First-principles data

YGa3Br6 (No. 14) by r2SCAN+rVV10 → electrons per atom (filled shells, Y 4d) 1.7, electrons per atom (filled shells, Ga 4s) 1.9, band centre from the valence band top (filled shells, Ga 4s) -2.99 eV, electrons per atom (filled shells, Ga 4p) 0.9, electrons per atom (filled shells, Br 4p) 5.3, band centre from the valence band top (filled shells, Br 4p) -2.34 eV
MoPt6Zn (No. 123) by DFT-r2SCAN → mean spins with what they induce (Mo) 0.58 μB